[optB88-vdW//rev-vdW-DF2] CH₃CHCH₂ on Al/Rh-terminated RhAl(110) with 5.9 preadsorbed Al(CH₃) per nm², 1.01 nm² cell (remark: the same calculation in rev-vdW-DF2 missed its lab check on clean surfaces; it binds differently on the clean surface): change in adsorption energy from the clean surface (positive if weaker) = 0.70 eV
[LAK on r2SCAN geometries] amorphous In-Ga-Zn oxide (In:Ga:Zn = 1:3:2), O atom (bonded to 2 Ga and 1 Zn at 1.82 to 2.00 Å), defect-free, quenched sample 8 (remark: such values missed their lab check; a learned potential made the glass): quadrupole coupling C_Q of ¹⁷O = 5.12 MHz
[RPBE] Cl diffusion along the coherent interface of Ir(111) with Ru(0001), matched at 1:1 surface cells, rotated by 0°, Ru strained by 0.5% and 0.5% (remark: the same calculation in r2SCAN missed its lab check; an idealized interface; the defect probably lies lower away from the interface): activation energy in the easiest direction minus the bulk's = 0.35 eV, activation energy in the easiest direction minus the bulk's, plus the segregation energy = -0.19 eV
[r²SCAN] amorphous gallium zinc oxide with an atomic Ga:Zn ratio of 5:1, O atom (neighbours Ga at 1.86 Å (which has 5 O), Ga at 1.86 Å (3 O), Zn at 1.99 Å (5 O); 3.25 Å from the defect) at an O vacancy (charge +1; the missing O was bonded to 3 Ga; nearest metals Ga at 1.9 Å, Ga at 2.1 Å, Ga at 2.9 Å, Ga at 3.0 Å and Zn at 3.5 Å) (remark: a learned potential made the glass; this form is never the stable one in HSE06): net s spin on the atom (in its PAW sphere) = 0.004 electrons, net p spin on the atom (in its PAW sphere) = 0.040 electrons
[DD-PBE0 on HSE06 geometries] monoclinic zirconium dioxide (P2₁/c, #14), Si_Zr–N_O, charge +2, spin 1/2, on the O site with 3 Zr at a mean 2.09 Å, about C1 symmetry, nucleus: Si with 4 O at 1.71 to 1.79 Å and 1 N at 1.84 Å, part of the defect, 1.84 Å from the atom with the most spin (remark: the isotropic part lacks core polarization): isotropic ²⁹Si hyperfine coupling a = 22.7 MHz, axial ²⁹Si hyperfine coupling b (A∥ = a + 2b) = -0.77 MHz
[harmonic transition-state theory on rev-vdW-DF2] Ru(C2H5)Cp(CO)2* → Ru(CH3CH)Cp(CO)2* + H* on Ru(101̄5) precovered with 8.9 NH per nm², 1.69 nm² cell (remark: this method missed its lab check on clean surfaces' barriers; may be too fast, as any rise to the separated fragments isn't counted): log10 of the forward rate constant in s⁻¹ (200 °C) = 12.9, log10 of the forward rate constant in s⁻¹ (300 °C) = 12.9, log10 of the forward rate constant in s⁻¹ (400 °C) = 12.9, log10 of the reaction probability per collision from the gas (300 °C, if the layer doesn't block it) = 0.0
[HSE] β-gallium(III) oxide, Mo_Ga, on the Ga site with 6 O neighbours at a mean 2.00 Å, net spin 1 μB at charge +2 and 2 μB at charge +1 (remark: the host also self-traps holes; such barriers missed their lab check, and real ones can be far lower): classical capture barrier from the configuration-coordinate curves (hole capture at charge +1) = 0.33 eV, Marcus capture barrier (hole capture at charge +1) = 0.29 eV
[r²SCAN] zinc(II) oxide (ZnO) (P6₃mc, #186), wurtzite structure, in tension along [2-1-13], other stresses relaxed: transverse strain (along [01-10], at 20.6% tensile strain) = -1.6 %
[harmonic transition-state theory on RPBE//rev-vdW-DF2] reaction ScCp2* + H* → Sc(Cp)* + CpH* on Sc/Si-terminated ScSi(010) (axes c < a < b) (remark: the path's real top is probably higher; only an estimate, as no saddle converged): log10 of the forward rate constant in s⁻¹ (200 °C, per site at unit coverages) = -13.5, log10 of the forward rate constant in s⁻¹ (300 °C, per site at unit coverages) = -8.8, log10 of the forward rate constant in s⁻¹ (400 °C, per site at unit coverages) = -5.5, log10 of the backward rate constant in s⁻¹ (300 °C, per site at unit coverages) = 6.4
[HSE] In-site vacancy near the interface of HfO₂ atop In-terminated InAs(001), 1.0 Å into the InAs from interface 2, the lower cation-terminated (001) face of InAs against HfO2, at a site bonded to 2 As + 2 O (remark: one site in one model; this method missed its lab check): isotropic As-75 hyperfine coupling of the atom with the most spin (charge state -2) = 311.5 MHz
[r²SCAN] an extra Ni atom in silicon-rich hydrogenated amorphous silicon nitride (SiN:H) with 13% H, mean over cells' lowest sites (remark: not checked against measurements; the glass is a bond-switching model): transition level above valence band (+1/0) = 0.44 eV
[r2SCAN ΔSCF on r2SCAN+rVV10 geometries] hydroxylated (001) surface of monoclinic HfO₂ with 7.6 bridging OH groups per nm², C atom (in C4HF6; bonded to 2 F and C) of reacted hexafluorobutadiene (turned into C4HF6 (with H from the slab, on Hf and O)), coverage 0.95 per nm² (remark: not checked against measurements; other products may be lower): initial-state part of the C 1s shift (relative to C bonded to 2 F and C in gaseous C4F6) = 0.22 eV
[r²SCAN] amorphous InGaZnO4 (cooled at 270 K/ps), O atom (bonded to 3 In; 3.19 Å from the defect) at an O vacancy with one H 4.0 Å away (charge -1; as H on metal; the missing O was bonded to 2 In and 1 Ga; the metals nearest to the vacant site are Zn at 1.7 Å, In at 2.0 Å, In at 2.5 Å, Zn at 3.0 Å and Ga at 3.5 Å) (remark: such values missed their lab check; a learned potential made the glass; it may ionize in a larger cell; metals trap two of the electrons, and in HSE06 such forms are almost never as stable as charge +1): quadrupole coupling C_Q of ¹⁷O = 3.74 MHz, field-gradient asymmetry η = 0.17
[rev-vdW-DF2] IrF adsorbed on Ir(100) (remark: this method missed its lab check): formation energy (against Ir(s), HF(g) and H2(g)) = -0.18 eV
[HSE06//r2SCAN+rVV10] initially bare hexagonal La2O3(0001), after adsorbing 5.8 HF per nm², reaction HF(g) → HF(surface, split or whole), 1.20 nm² cell (remark: not checked against measurements; a rebuilt layer, which a real surface needn't reach): mean reaction energy (from zero up to this coverage) = -2.46 eV, mean reaction energy (from 3.3 per nm² up to this coverage) = -2.52 eV
[r2SCAN+SOC + a Boltzmann size-effect model] Au₂Ca (Imma, #74), averaged over orientations, single crystal with fully diffuse surfaces (remark: not checked against measurements; its bulk resistivity comes from a calculation that missed its lab check): thin-film resistivity at 295 K (5 nm thick) = 30.7 μΩ cm, thin-film resistivity at 295 K (10 nm thick) = 22.5 μΩ cm, thin-film resistivity at 295 K (20 nm thick) = 18.1 μΩ cm, thin-film resistivity at 295 K (50 nm thick) = 15.4 μΩ cm
[r2SCAN+rVV10] one Hf atom on a free-standing 1H-MoTe₂ sheet with an isolated Mo vacancy, where it lands (remark: the spin state depends on the k-mesh): Hirshfeld moment of Hf = 0.00 μB, net spin moment = 0.0 μB
[HISS] interstitial oxygen close to the interface of amorphous Al₂O₃ with the (001) face of In₂O₃ in the bixbyite structure, 7.5 Å into the bixbyite In2O3 from interface 1, bonded to 1 In + 2 O at charge +2, bonded to 4 In at charge -2 (remark: one site in one model; shallow levels aren't counted; the defect moves or rebonds away from this site; its depth differs with its charge): stable charge with the Fermi level at the VBM of bixbyite In2O3 = 2 e, stable charge with the Fermi level at the CBM of bixbyite In2O3 = -2 e
[LAK on r2SCAN geometries] amorphous indium zinc oxide with an atomic In:Zn ratio of 1:1, Zn atom (bonded to 4 O at 1.89 to 2.08 Å), defect-free, quenched sample 5 (remark: such values missed their lab check; a learned potential made the glass): quadrupole coupling C_Q of ⁶⁷Zn = -27.1 MHz
[DD-r2SCAN] diamond (carbon), Bᵢ, net spin 0 μB at charge -1 and 1 μB at charge -2, in a metastable form at charge -1 (remark: the same atoms are lower as another defect; such values missed their lab check): emission width at 0 K (hole capture at charge -2) = 0.31 eV
[RPBE on r2SCAN geometries] molybdenum monocarbide (MoC) (P6̄m2, #187), Cd_Mo, rich limits set by the pure elements or spontaneous vacancies, ignoring other compounds (remark: not checked against measurements): solution energy (Mo-rich, Cd from bulk Cd) = 5.37 eV, solution energy (C-rich, Cd from bulk Cd) = 5.01 eV
[HSE06 on r2SCAN+rVV10 geometries] wurtzite GaN with 4.17% Be and 4.17% Zr on the cation sublattice, stress-free, one quasi-random Ga44Be2Zr2N48 cell, uniform polarization reversal through the layered hexagonal structure: calculated band gap (at the transition state) = 2.70 eV
[RPBE//rev-vdW-DF2] H2 adsorbed on Mo(110) precovered with 1.8 CH2CHCHCH2 per nm², 1.12 nm² cell (remark: the same calculation in rev-vdW-DF2 missed its lab check on clean surfaces; the layer has a lower arrangement that the search missed): adsorption energy (negative if bound) = -0.22 eV
[HSE] wurtzite aluminum nitride, W_Al, charge +2, spin 1/2, about Cs symmetry, nucleus: W with 4 N at 1.90 to 1.96 Å, part of the defect and with the most spin (remark: transition-metal guests' couplings missed their lab check; the orbital term is left out, and may be large; the isotropic part lacks core polarization; in a test radical the isotropic part was over 25% off the all-electron value): axial ¹⁸³W hyperfine coupling b (A∥ = a + 2b) = 27.1 MHz
[r2SCAN on r2SCAN+rVV10 geometries] pristine GaAs (110) facet, W atom (in F5W; bonded to 5 F, and to As of the surface) of the adsorbed product of the step WF6 → WF5* + F*, coverage 0.74 per nm² (remark: the product may have lower forms; less sure, as electrons probably drifted into a level that the hole pulls down): Bader charge of W (with the core hole, counting its charge) = 2.60 e, adsorbate's gain of Bader electrons with the core hole (which overstates the charge transfer) = 1.02
[HSE] α-aluminum oxide, Zr_Al–Si_Al, charge +1, spin 1/2, about C1 symmetry, nucleus: O with 1 Si at 1.69 Å, 2 Al at 1.90 to 2.17 Å and 1 Zr at 2.09 Å, 2.09 Å from the atom with the most spin (remark: this charge is never the stable one): isotropic ¹⁷O hyperfine coupling a = -16.7 MHz, axial ¹⁷O hyperfine coupling b (A∥ = a + 2b) = -5.79 MHz, quadrupole coupling eQVzz/h of ¹⁷O = -3.85 MHz, field-gradient asymmetry η = 0.76, net spin on the atom (in its Voronoi cell) = 0.070 electrons, net s spin on the atom (in its PAW sphere) = 0.002 electrons
[HSE] a Ge vacancy near the interface of SiO2 on Si0.75Ge0.25(001) strained to Si, 4.7 Å into the Si0.75Ge0.25 from interface 2, at a site bonded to 1 Ge + 3 Si (remark: one site in one model): net spin moment (charge state -2) = 0.00 μB, shortest distance across the vacancy, Si-Si (charge state -2) = 2.58 Å
[HSE] rutile stannic oxide, v_Sn–Ta_Sn, in its lowest form at each charge (remark: the supercell may bias an open shell's anisotropy; not checked against measurements): lowest principal value of the elastic dipole (positive if it expands the crystal) (charge -2, Fermi level at the valence band top) = 2.3 eV, middle principal value of the elastic dipole (positive if it expands the crystal) (charge -2, Fermi level at the valence band top) = 6.7 eV, highest principal value of the elastic dipole (positive if it expands the crystal) (charge -2, Fermi level at the valence band top) = 13.6 eV
[r2SCAN+rVV10] yttrium and phosphorus co-doped tetragonal-phase HfO₂ (P42/nmc), at 6.25% and 6.25% of cation sites, respectively, stress-free, one quasi-random Hf28Y2P2O64 cell (remark: the tetragonal cell is distorted, and is tetragonal only on average): mean Bader charge of Y = 2.27 e, mean Bader charge of Hf = 2.74 e, mean Bader charge of P = 3.87 e, mean Bader charge of O = -1.39 e
[HSE06-D3(BJ)//r2SCAN+rVV10] (110) ZnF₂ surface, ligand transfer F* + SnCl4 → Cl* + SnFCl3, which hands Cl to a top Zn atom (originally bonded to 5 F), 1.65 nm² cell (remark: not checked against measurements): adsorption energy before reaction (negative if bound) = -1.21 eV, reaction energy (from the separated reactants to the adsorbed products, before desorption) = -1.51 eV, reaction energy (from the separated reactants to the separated products, in the surface's lowest form found) = 0.13 eV
[HSE] cubic Y2O3 (Ia-3), Si on Y's site, on the Y site with 6 O neighbours at a mean 2.28 Å, net spin 1 μB at charge 0 and 0 μB at charge -1, in a metastable form at charge -1 (remark: one charge is never the lowest (negative U); a lower electronic state was found; such energies were too low in their lab check): vertical photoionization energy (electron release from charge -1) = 1.00 eV
[r2SCAN-D4//ωB97X-D3(BJ)] BBr₃ + CH₃SH → BBr₂SCH₃ + HBr (gas-phase protonolysis): reaction enthalpy at 298 K = -22.9 kJ/mol